Computed values

With PBEsol, we obtain for rutile MgF2 (space group P42/mnm) (+1% biaxial strain in the (110) plane) a strain energy of 1.663 meV/atom and a mean in-plane stress (negative in compression) of 2.346 GPa. Calculations on GeSiO4 (space group Fdd2) (+1.5% uniaxial strain along [001]) with rigid-ion Morse (force field) yield a strain energy of 0.809 meV/atom and a uniaxial tensile stress (negative in compression) of 1.143 GPa. With MACE-MPA-0 (machine-learned potential), we obtain for Ag₁₂NiIn₃ (space group P4/mmm) (+2.4% strain applied along the [001] axis) a strain energy of 0.978 meV/atom and a uniaxial tensile stress (negative in compression) of 0.753 GPa. With MACE-MPA-0 (machine-learned potential), we obtain for In₃Ga₃PAs₅ (space group R3) (-1% strain applied along the [0001] axis) a strain energy of 0.875 meV/atom and a uniaxial tensile stress (negative in compression) of -1.063 GPa. With MEAM (force field), we obtain for Mn2Fe3Ni2 (space group I4mm) (-3% biaxial strain in the (110) plane, other dimensions held) a strain energy of 24.89 meV/atom and a mean in-plane stress (negative in compression) of -12.23 GPa. Calculations on TaPd (space group P4/nmm) (+2% strain along [100], no Poisson relaxation) with PET-OMat-S (machine-learned potential) yield a strain energy of 4.678 meV/atom and a uniaxial tensile stress (negative in compression) of 4.364 GPa. With PBEsol, we obtain for Ru₂Al₃ (space group I4/mmm) (+1.5% strain applied along the [100] axis) a strain energy of 2.534 meV/atom and a uniaxial tensile stress (negative in compression) of 3.988 GPa. Calculations on CSi5 (space group R32) (+0.5% biaxial strain in the (0001) plane) with r2SCAN yield a strain energy of 0.774 meV/atom and a mean in-plane stress (negative in compression) of 1.537 GPa. Calculations on YSc₂Al₂N₅ (space group C2/m) (biaxially strained by -0.5% in the (001) plane) with PET-OMat-S (machine-learned potential) yield a strain energy of 0.783 meV/atom and a mean in-plane stress (negative in compression) of -2.275 GPa. Calculations on AgGaP2Se6 (space group P-31c) (-0.5% biaxial strain in the (0001) plane) with rev-vdW-DF2 yield a strain energy of 0.473 meV/atom and a mean in-plane stress (negative in compression) of -0.584 GPa. With PET-OMat-S (machine-learned potential), we obtain for Pd3Au2Al (space group Cmmm) (-3% biaxial strain in the (001) plane) a strain energy of 7.097 meV/atom and a mean in-plane stress (negative in compression) of -2.656 GPa. Calculations on FePtNi₁₄ (space group Amm2) (-2.25% equibiaxial strain in (100), other strain components zero) with EAM (force field) yield a strain energy of 16.99 meV/atom and a mean in-plane stress (negative in compression) of -11.58 GPa. Calculations on BaCaSr₂Zn₂Bi₄ (space group Cm) (biaxially strained by +3% in the (001) plane) with PET-OMat-S (machine-learned potential) yield a strain energy of 9.199 meV/atom and a mean in-plane stress (negative in compression) of 1.470 GPa. Calculations on CsHBr₂ (space group I4/mcm) (shear strain of +0.75% between the [110] and [001] directions) with PBEsol yield a strain energy of 0.030 meV/atom and a shear stress τ of 0.041 GPa. Calculations on Sn3CdS4 (space group Pm-3m) (-2.4% biaxial strain in the (001) plane) with MACE-MPA-0 (machine-learned potential) yield a strain energy of 10.88 meV/atom and a mean in-plane stress (negative in compression) of -3.187 GPa. Calculations on MgCdGe (space group F-43m) (+2.25% strain applied along the [111] axis) with HISS (remark: doubtful: the result may have an error that comes from the set-up or the analysis) yield a strain energy of 4.728 meV/atom and a uniaxial tensile stress (negative in compression) of 2.879 GPa. With r2SCAN, we obtain for In₃AlP₂Sb₂ (space group P3m1) (biaxially strained by +0.5% in the (10-10) plane) a strain energy of 0.406 meV/atom and a mean in-plane stress (negative in compression) of 0.496 GPa. Calculations on rocksalt tin(II) selenide (space group Fm-3m) (+2.25% equibiaxial strain in (111), other strain components zero) with CHGNet 0.3.0 (machine-learned potential) yield a strain energy of 6.857 meV/atom and a mean in-plane stress (negative in compression) of 1.772 GPa. Calculations on α-nickel(II) molybdate (biaxially strained by +2.4% in the (001) plane) with MACE-MPA-0 (machine-learned potential) yield a strain energy of 6.874 meV/atom and a mean in-plane stress (negative in compression) of 3.374 GPa. Calculations on Mn2C (space group Pnnm) (+0.8% uniaxial strain along [010]) with PBEsol yield a strain energy of 0.388 meV/atom and a uniaxial tensile stress (negative in compression) of 1.629 GPa. With PET-OMat-S (machine-learned potential), we obtain for PbSiGe2 (space group Pmm2) (-1.5% biaxial strain in the (001) plane) a strain energy of 2.823 meV/atom and a mean in-plane stress (negative in compression) of -1.138 GPa. Calculations on Cu₂CdSiSe₂Te₂ (space group C2) (-2% strain applied along the [001] axis) with PET-OMAD-S (machine-learned potential) yield a strain energy of 1.210 meV/atom and a uniaxial tensile stress (negative in compression) of -0.764 GPa. Calculations on Ga₆AlN₂As₅ (space group Cm) (-3.6% strain applied along the [010] axis) with PBEsol yield a strain energy of 9.958 meV/atom and a uniaxial tensile stress (negative in compression) of -4.834 GPa. With r2SCAN+rVV10, we obtain for CuAu-ordered GaP₀.₅As₀.₅ (biaxially strained by +1% in the (001) plane) a strain energy of 2.267 meV/atom and a mean in-plane stress (negative in compression) of 1.433 GPa. Calculations on TiWPt₂Al₄ (space group Pmm2) (biaxially strained by -3% in the (001) plane) with PET-MAD-S 1.6 (machine-learned potential) yield a strain energy of 25.60 meV/atom and a mean in-plane stress (negative in compression) of -9.517 GPa. Calculations on Mg₇MnO₈ (space group P4/mmm) (+1% strain along [110], no Poisson relaxation) with MACE-MPA-0+D3(BJ) (machine-learned potential) yield a strain energy of 0.880 meV/atom and a uniaxial tensile stress (negative in compression) of 2.881 GPa. With PET-OMAD-S (machine-learned potential), we obtain for Ga2Al2B3As7 (space group R3m) (+3% biaxial strain in the (0001) plane) a strain energy of 17.41 meV/atom and a mean in-plane stress (negative in compression) of 4.786 GPa. Calculations on LaAg2O4 (space group I41/a) (+0.75% biaxial strain in the (001) plane) with PBEsol yield a strain energy of 0.639 meV/atom and a mean in-plane stress (negative in compression) of 1.237 GPa. With LDA, we obtain for SrO2 (space group I4/mmm) (+2% uniaxial strain along [100], other dimensions held) a strain energy of 3.187 meV/atom and a uniaxial tensile stress (negative in compression) of 3.784 GPa. With GFN1-xTB (tight binding), we obtain for a free-standing 2D crystal of TiS₂ (titanium disulphide) (biaxial strain ε∥ = +1%) a strain energy of 1.337 meV/atom and an average in-plane stress (tensile positive) of 0.558 N/m. Calculations on Ba₂CuAgSb₂ (space group P-6m2) (-1% strain applied along the [11-20] axis) with PET-MAD-S 1.6 (machine-learned potential) yield a strain energy of 0.742 meV/atom and a uniaxial tensile stress (negative in compression) of -0.805 GPa. Calculations on La4OsRhFe2Si8 (space group Cm) (+0.5% biaxial strain in the (001) plane) with PET-OMat-S (machine-learned potential) yield a strain energy of 0.628 meV/atom and a mean in-plane stress (negative in compression) of 1.071 GPa.